Simulation summary

orthorhombic Sr3NiO5 (strontium nickel oxide) in Pnma / r2SCAN+U / volume 14.3 Å³ per atom
hexagonal Zr2B2N in P-6m2 / DFT (r2SCAN) / density 6.59 g/cm³ / energy above competing phases 38 meV/atom / cohesive energy 7.09 eV/atom / states at Fermi level 0.20 per eV per atom
monoclinic Fe-Co-Al compound FeCo4Al in C2/m / DFT (r2SCAN) / formation energy -0.20 eV per atom
InTi3N3 in P4/nmm / DFT (r2SCAN) / volume 12.2 Å³ per atom